Formula, Case, Functional, Remark, Result
interstitial O near the interface of amorphous HfO2 on amorphous InGa3Zn2O8, "0.7 Å into the amorphous HfO2 from interface 1, bonded to 2 O at charge +2, bonded to 2 Hf + 2 Zn at charge -2", TASK, one site in one model; a metastable level in HSE06; includes a wider rearrangement of the stack; not converged with the cell's size; the same calculation in HSE06 missed its lab check, (0/-1) charge transition level above the VBM of amorphous InGa3Zn2O8 1.25 eV
extra O atom at an interstitial site near the amorphous Al2O3/amorphous InGa3Zn2O8 interface, "3.6 Å from interface 1 in a-Al2O3, coordinated by 1 Al and 1 O in the +1 charge state and by 4 Al in the -2 charge state", TASK, one site in one model; one charge is only metastable; the glass itself may hold the carrier; the same calculation in HSE06 missed its lab check, (+1/0) charge transition level above the VBM of amorphous InGa3Zn2O8 -0.18 eV